First-principles data

Mo(110) (clean surface), reaction Mo(PhEt)2 → C16H19Mo* + H* (by C-H scission; Mo(PhEt)2 = bis(ethylbenzene)molybdenum) at a full inhibitor layer of trimethoxy(propyl)silane (bound by Si(nPr)(OMe)3 → SiC5H13O2* + CH2O* + ½ H2; 2.0 per nm²), less one molecule per cell,, surface cell area 1.54 nm² / r2SCAN+rVV10 (remark: not checked against measurements) / ΔEr for forming the adsorbed products from the non-interacting reactants: -2.58 eV
reaction Ti(N(CH3)2)2Cl* → Ti(N(CH3)2)2* + Cl* on Al-terminated Al3Ti(110) / r2SCAN+rVV10//rev-vdW-DF2 (remark: this method puts whole depositions too far uphill; may include the slab's own magnetism) / reaction energy at infinite separation of the adsorbed species: 0.32 eV
reaction Rh(MeCp)(chd)* + O* → Rh(chd)* + cyclo[C(CH3)(O)CHCHCHCH]* on Rh(111), chd: 1,3-cyclohexadiene / RPBE//rev-vdW-DF2 (remark: this method puts whole depositions too far uphill) / reaction energy at infinite separation of the adsorbed species: -0.84 eV
hydrogen-free silicon oxycarbide glass with 9 atomic percent carbon (simulated as Si42C10O64), reaction Si-C + NH3 → Si-NH2 + H-C of one molecule with one Si-C bond, at one 1.96 Å bond picked for a low product, with the attacked Si bonded to 3 O and 1 C, and the leaving C to 4 Si at angles of 105°, 106° and 127° to the bond / r2SCAN+rVV10 (remark: this method missed its lab check on reaction energies; the glass is a bond-switching model) / ΔEr with respect to the isolated gas molecule and the empty glass host (exothermic if < 0): -2.02 eV
Co(cyclo[C(CHCH3)CHCHCHCH])* → Co* + cyclo[C(CHCH3)CHCHCHCH]* on Si-terminated CoSi2(111) / rev-vdW-DF2 (remark: this method puts whole depositions too far uphill) / reaction energy at infinite separation of the adsorbed species: 0.90 eV
Si(100)-(2×1), with one F on each dimer atom, etch step (*Ge)(*Si)(*SiF)SiF → the surface without it + SiF2(g) (SiF2 leaving, with its neighbour's F; Ge in place of one of the site's Si neighbours), 1.18 nm² cell / rev-vdW-DF2//r2SCAN+rVV10 (remark: r2SCAN+rVV10 missed its lab check on desorption; for the first to leave a perfect terrace) / reaction energy to the separated products: 3.92 eV
Si0.5Ge0.5(100)-(2×1), with one H on each dimer atom, reaction Ge-H* + BCl3 → Ge-Cl* + BHCl2, 1.22 nm² cell / r2SCAN+rVV10 (remark: not checked against measurements; one random arrangement of the alloy) / ΔEr for forming the adsorbed products from the non-interacting reactants: -0.33 eV / overall reaction energy, separated reactants to separated products: -0.06 eV / by-product desorption energy: 0.27 eV
step c-[CH2CH2CH2CHCH2CH2CHCH](ad) → cod(ad) + H(ad) on the (0001) facet of Ru, cod: 1,5-cyclooctadiene / rev-vdW-DF2 (remark: not checked against measurements) / reaction energy at infinite separation of the adsorbed species: -0.33 eV
the reaction AlCl3* + RhCl3* → AlCl4* + RhCl2* on Al/Rh-terminated RhAl(110) / optB88-vdW//rev-vdW-DF2 (remark: this method puts whole depositions too far uphill) / reaction energy at infinite separation of the adsorbed species: -0.59 eV
reaction Ti(N(CH3)2)3(NH2)(Cp)* → Ti(HN(CH3)2)(N(CH3)2)2Cp(NH)* on N/Ti-terminated TiN(100) / r2SCAN+rVV10//rev-vdW-DF2 (remark: this method puts whole depositions too far uphill) / reaction energy at infinite separation of the adsorbed species: -0.93 eV
reaction CH3* + O* → CH2* + OH* on the W(110) surface / rev-vdW-DF2 (remark: not checked against measurements) / reaction energy at infinite separation of the adsorbed species: 0.86 eV
elementary step CH3C(O)CHC(CH2)O* + * → CH3CCHC(CH2)O* + O* on NiSi2(111) with Si termination / rev-vdW-DF2 (remark: not checked against measurements) / reaction energy at infinite separation of the adsorbed species: -0.01 eV